Calculated properties

The (001) facet of SrTiN₂ (P4/nmm, tetragonal) was studied in RPBE, where its N adsorption energy (RPBE) equals 1.22 eV.
Within RPBE, the (010) facet of Be₂Al₃As₃Te₂ (Imm2, orthorhombic) is found to have a N adsorption energy (RPBE) of 1.29 eV.
Within RPBE, the (011) facet of Sc₂Co₂NiSi (Cmcm, orthorhombic) is found to have a N adsorption energy (RPBE) of -1.21 eV.
Within RPBE, the (010) surface of Fe2Ni6P (Cmmm) (remark: relaxed again to a volume 12% larger than its try's) is found to have a N adsorption energy (RPBE) of -0.13 eV, an O adsorption energy (RPBE) of 0.50 eV and a nitrogen adsorption energy minus oxygen adsorption energy calculated with the RPBE functional of -0.64 eV.
The (101̄) facet of La₆RuBi₃Se₂ (C2/m, monoclinic) was studied in RPBE, where its N adsorption energy (RPBE) equals -1.26 eV.
The (211) facet of Ba₁₀Ga₄O (I222, orthorhombic) was studied in RPBE (remark: relaxed again to a volume 13% larger than its try's), where its N adsorption energy (RPBE) equals -1.00 eV.
Ba₃PbO (Imma, orthorhombic) was studied in RPBE, where its N adsorption energy (RPBE) equals 0.42 eV.
Within RPBE, Sc4As3Se (I4/mmm) is found to have a N adsorption energy (RPBE) of 0.69 eV.
La₅IrS₄ (I4/m, tetragonal) was studied in RPBE (remark: −0.25 eV on another face), where its N adsorption energy (RPBE) equals -0.49 eV.
The (100) surface of ScTaMn2Ni8 (P-4m2) was studied in RPBE, where its N adsorption energy (RPBE) equals -0.95 eV.
Within RPBE, the (0001) facet of Sc₂Ru₃Si (P6₃/mmc, hexagonal) is found to have a N adsorption energy (RPBE) of -0.94 eV.
Within RPBE, the (110) facet of Ce₃Ni₃Sb₄ (I4̄3d, cubic) is found to have a N adsorption energy (RPBE) of -0.52 eV.
Within RPBE, the (210) facet of TaWB₂ (P2₁/m, monoclinic) is found to have a N adsorption energy (RPBE) of -1.11 eV.
Within RPBE, the (001) facet of Ba₅Ga₂ (Ibam, orthorhombic) (remark: relaxed again to an a axis 7% longer than its try's) is found to have a N adsorption energy (RPBE) of -1.15 eV.
Within RPBE, the (010) facet of Sr₆Rh (Pnma, orthorhombic) is found to have a N adsorption energy (RPBE) of -0.57 eV.
Within RPBE, the (210) facet of Fe₂Ga (Pnma, orthorhombic) is found to have a N adsorption energy (RPBE) of -0.45 eV.